According to SevenNet-l3i5 (machine-learned potential), PbTiO₂Se [Pmm2] has a minimum optical phonon frequency ω_min at the Γ point (imaginary modes negative) of -87.69 1/cm.